{"compound": "amorphous InGaZnO4 of low density (5.53 g/cm³)", "system": "Zn atom (bonded to 5 O at 1.91 to 2.16 Å), defect-free, quenched sample 3", "method": "LAK on r2SCAN geometries", "remark": "such values missed their lab check; a learned potential made the glass", "C_Q(⁶⁷Zn) [MHz]": -9.2}
{"compound": "amorphous Ga-Zn mixed oxide with a molar Ga-to-Zn ratio of 1:1", "system": "Zn atom (bonded to 4 O; to 5 O without the defect; 3.64 Å from the defect) at an O vacancy (charge +2; the missing O was bonded to 1 Ga and 3 Zn; nearest metals Zn at 2.0 Å, Zn at 2.3 Å, Zn at 2.5 Å, Ga at 3.2 Å and Ga at 3.2 Å)", "method": "r²SCAN", "remark": "such values missed their lab check; a learned potential made the glass; includes a lasting rearrangement of the glass", "C_Q(⁶⁷Zn) [MHz]": 21.2, "quadrupole asymmetry parameter η": 0.34}
{"compound": "amorphous In-Zn oxide (In:Zn = 1:1)", "system": "Zn atom (bonded to 4 O; 3.08 Å from the defect) at interstitial H (charge -1; as H on metal; nearest metals In at 1.8 Å, Zn at 2.3 Å, Zn at 2.7 Å, Zn at 2.9 Å and Zn at 3.0 Å)", "method": "HSE06 on r2SCAN geometries", "remark": "such values missed their lab check; a learned potential made the glass; usually not the lowest form at this charge; includes a lasting rearrangement of the glass", "C_Q(⁶⁷Zn) [MHz]": -26.3}
{"compound": "amorphous In-Ga-Zn oxide (In:Ga:Zn = 1:3:6)", "system": "Zn atom (bonded to 4 O; 3.96 Å from the defect) at interstitial H (charge +1; as a hydroxyl; nearest metals Zn at 2.5 Å, In at 2.5 Å, Zn at 2.8 Å, In at 2.8 Å and Zn at 2.8 Å)", "method": "LAK on r2SCAN geometries", "remark": "such values missed their lab check; a learned potential made the glass", "C_Q(⁶⁷Zn) [MHz]": 23.6}
{"compound": "amorphous In-Ga-Zn oxide (In:Ga:Zn = 1:1:2)", "system": "Zn atom (bonded to 4 O; to 5 O without the defect; 2.32 Å from the defect) at an O vacancy (charge +2; the missing O was bonded to 1 In and 3 Zn; nearest metals Zn at 2.0 Å, Zn at 2.0 Å, Zn at 2.3 Å, In at 2.4 Å and In at 3.3 Å)", "method": "HSE06 on r2SCAN geometries", "remark": "such values missed their lab check; a learned potential made the glass; includes a lasting rearrangement of the glass; the sign means little, as η is near 1", "C_Q(⁶⁷Zn) [MHz]": -16.8}
{"compound": "amorphous 2:1:2 indium-gallium-zinc oxide", "system": "Zn atom (bonded to 4 O at 1.90 to 2.07 Å), defect-free, quenched sample 4", "method": "r2SCAN with semicore states", "remark": "such values missed their lab check; a learned potential made the glass", "C_Q(⁶⁷Zn) [MHz]": -24.5}
{"compound": "amorphous In-Ga-Zn oxide (In:Ga:Zn = 4:2:3)", "system": "Zn atom (bonded to 5 O; 3.88 Å from the defect) at an O vacancy (charge +2; the missing O was bonded to 1 In, 1 Ga and 2 Zn; nearest metals Zn at 2.3 Å, Zn at 2.3 Å, Ga at 2.9 Å, Ga at 3.2 Å and In at 3.7 Å)", "method": "r²SCAN", "remark": "such values missed their lab check; a learned potential made the glass; includes a lasting rearrangement of the glass", "C_Q(⁶⁷Zn) [MHz]": 7.1, "quadrupole asymmetry parameter η": 0.87}
{"compound": "amorphous 5:1:3 indium-gallium-zinc oxide", "system": "Zn atom (neighbours O at 1.83, 1.84 and 2.04 Å; nearest metal In at 2.90 Å; 2.4 Å from the defect) at an O vacancy (charge +2; the missing O was bonded to 1 Ga and 2 Zn; nearest metals Zn at 2.4 Å, Zn at 2.5 Å, Ga at 2.7 Å, In at 2.9 Å and Ga at 3.4 Å)", "method": "r²SCAN", "remark": "such values missed their lab check; a learned potential made the glass; the sign means little, as η is near 1", "C_Q(⁶⁷Zn) [MHz]": 46.1, "quadrupole asymmetry parameter η": 1}
{"compound": "amorphous In-Ga-Zn oxide (In:Ga:Zn = 1:1:4)", "system": "Zn atom (bonded to 3 O and 1 H; to 4 O without the defect; 1.73 Å from the defect) at an O vacancy holding one H (charge +1; as H on metal; the missing O was bonded to 4 Zn; nearest metals Zn at 2.1 Å, Zn at 2.3 Å, Zn at 2.4 Å, Zn at 2.6 Å and Zn at 3.3 Å)", "method": "HSE06 on r2SCAN geometries", "remark": "such values missed their lab check; a learned potential made the glass; includes a lasting rearrangement of the glass", "C_Q(⁶⁷Zn) [MHz]": -18.2}
{"compound": "amorphous Ga-Zn mixed oxide with a molar Ga-to-Zn ratio of 1:5", "system": "Zn atom (bonded to 4 O; 3.66 Å from the defect) at an O vacancy holding two H (charge 0; as two H on metals; the missing O was bonded to 4 Zn; nearest metals Zn at 1.7 Å, Zn at 1.8 Å, Zn at 2.8 Å, Zn at 2.9 Å and Zn at 3.7 Å)", "method": "r²SCAN", "remark": "such values missed their lab check; a learned potential made the glass", "C_Q(⁶⁷Zn) [MHz]": -16.1, "quadrupole asymmetry parameter η": 0.66}
{"compound": "amorphous 3:1:2 indium-gallium-zinc oxide", "system": "Zn atom (neighbours O at 1.94, 1.98, 1.99 and 2.14 Å; nearest metal Zn at 2.78 Å; 3.58 Å from the defect) at an O vacancy (charge +2; the missing O was bonded to 1 In, 1 Ga and 2 Zn; nearest metals Ga at 1.9 Å, In at 2.4 Å, Zn at 2.4 Å, Zn at 2.9 Å and Zn at 3.0 Å)", "method": "HSE06 on r2SCAN geometries", "remark": "such values missed their lab check; a learned potential made the glass; includes a lasting rearrangement of the glass; the sign means little, as η is near 1", "C_Q(⁶⁷Zn) [MHz]": 24.3, "quadrupole asymmetry parameter η": 0.98}
{"compound": "amorphous 2:1:1 indium-gallium-zinc oxide", "system": "Zn atom (bonded to 5 O; 3.15 Å from the defect) at an O vacancy (charge +2; the missing O was bonded to 3 In and 1 Zn; nearest metals In at 2.1 Å, In at 2.4 Å, Zn at 2.5 Å, In at 2.8 Å and Zn at 3.1 Å)", "method": "r²SCAN", "remark": "such values missed their lab check; a learned potential made the glass; includes a lasting rearrangement of the glass; the sign means little, as η is near 1", "C_Q(⁶⁷Zn) [MHz]": -22.9, "quadrupole asymmetry parameter η": 0.98}
{"compound": "amorphous 3:1:1 indium-gallium-zinc oxide", "system": "Zn atom (bonded to 4 O; 3.42 Å from the defect) at an O vacancy holding one H (charge +1; as H on metal; the missing O was bonded to 2 In and 1 Zn; nearest metals In at 1.8 Å, Zn at 1.9 Å, In at 2.1 Å, In at 3.3 Å and Zn at 3.4 Å)", "method": "LAK on r2SCAN geometries", "remark": "such values missed their lab check; a learned potential made the glass; includes a lasting rearrangement of the glass", "C_Q(⁶⁷Zn) [MHz]": 31.4}
{"compound": "amorphous 5:1:6 indium-gallium-zinc oxide", "system": "Zn atom (bonded to 4 O; 3.75 Å from the defect) at an O vacancy holding one H (charge -1; as H on metal; the missing O was bonded to 1 In, 1 Ga and 1 Zn; nearest metals In at 1.7 Å, In at 2.0 Å, In at 2.3 Å, Zn at 2.3 Å and Zn at 3.7 Å)", "method": "HSE06 on r2SCAN geometries", "remark": "such values missed their lab check; a learned potential made the glass; the structure isn't a minimum in HSE06; metals trap two of the electrons, and in HSE06 such forms are almost never as stable as charge +1", "C_Q(⁶⁷Zn) [MHz]": -15.5}
{"compound": "amorphous In-Zn mixed oxide with a molar In-to-Zn ratio of 2:1", "system": "Zn atom (neighbours O at 1.85, 1.92, 2.01 and 2.48 Å; nearest metal Zn at 2.98 Å; 1.92 Å from the defect) at an O vacancy (charge +2; the missing O was bonded to 3 In and 1 Zn; nearest metals Zn at 1.9 Å, In at 2.3 Å, In at 2.6 Å, In at 2.7 Å and In at 3.2 Å)", "method": "LAK on r2SCAN geometries", "remark": "such values missed their lab check; a learned potential made the glass", "C_Q(⁶⁷Zn) [MHz]": 48.3, "quadrupole asymmetry parameter η": 0.58}
{"compound": "amorphous In-Zn mixed oxide with a molar In-to-Zn ratio of 1:3", "system": "Zn atom (bonded to 5 O; 2.51 Å from the defect) at interstitial H (charge +1; as a hydroxyl; nearest metals Zn at 2.3 Å, Zn at 2.4 Å, Zn at 2.5 Å, Zn at 2.6 Å and Zn at 2.7 Å)", "method": "HSE06 on r2SCAN geometries", "remark": "such values missed their lab check; a learned potential made the glass", "C_Q(⁶⁷Zn) [MHz]": 16.1}
{"compound": "amorphous In-Zn mixed oxide with a molar In-to-Zn ratio of 1:5", "system": "Zn atom (bonded to 4 O at 2.01 to 2.04 Å), defect-free, quenched sample 1", "method": "HSE06 on r2SCAN geometries", "remark": "such values missed their lab check; a learned potential made the glass", "C_Q(⁶⁷Zn) [MHz]": -15.1}
{"compound": "amorphous 1:3:2 indium-gallium-zinc oxide", "system": "Zn atom (bonded to 4 O; 2.45 Å from the defect) at interstitial H (charge +1; as a hydroxyl; nearest metals Ga at 2.4 Å, Zn at 2.5 Å, Ga at 2.9 Å, In at 3.0 Å and In at 3.0 Å)", "method": "HSE06 on r2SCAN geometries", "remark": "such values missed their lab check; a learned potential made the glass; the sign means little, as η is near 1", "C_Q(⁶⁷Zn) [MHz]": -10.4}